LDA gives MgZn5O6 in C2/m, #12 (remark: doubtful) a hole effective mass m_h* harmonically averaged over directions of 0.808 m_e. LDA gives Mg3ZnAg2F10 in Cm, #8 (remark: doubtful) a hole effective mass m_h* harmonically averaged over directions of 3.590 m_e. PBEsol gives Pb5STe4 in C2/m (remark: doubtful) a hole effective mass m_h* harmonically averaged over directions of 0.116 m_e. r²SCAN+rVV10 predicts that an atomically thin sheet of carborundum in R3m, #160 (1 layer) has a hole effective mass m_h* harmonically averaged over directions of 0.480 m_e. r²SCAN+rVV10 gives Ba4Sr4CuAg3Sb4 in P-43m, #215 a hole effective mass m_h* harmonically averaged over directions of 0.140 m_e. HSE06 predicts that RbK2P in Fm-3m, #225 (remark: doubtful) has a hole effective mass m_h* harmonically averaged over directions of 1.118 m_e. r2SCAN predicts that caesium hexafluorobromate in R-3m, #166 (remark: doubtful) has a hole effective mass m_h* harmonically averaged over directions of 3.107 m_e. r²SCAN+SOC predicts that Ta2Pt2AlIn in P-4m2 (remark: doubtful) has a hole effective mass m_h* harmonically averaged over directions of 0.340 m_e. PBEsol gives antimony oxysulfide in Cmc21, #36 a hole effective mass m_h* harmonically averaged over directions of 0.388 m_e, a G_Hill of 16.95 GPa, a modulus of elasticity (Hill average) of 45.14 GPa, a polycrystalline Poisson's ratio ν (Hill average) of 0.332 and a longitudinal acoustic velocity (polycrystalline average) of 3.600 km/s. r²SCAN+D3(BJ)+SOC predicts that FrScSe2 in P63/mmc, #194 has a hole effective mass m_h* harmonically averaged over directions of 0.462 m_e. PBEsol gives Li6P2Te7Se in Pm, #6 (remark: doubtful) a hole effective mass m_h* harmonically averaged over directions of 1.264 m_e. LAK predicts that Al2NP in R3m, #160 has a hole effective mass m_h* harmonically averaged over directions of 0.393 m_e.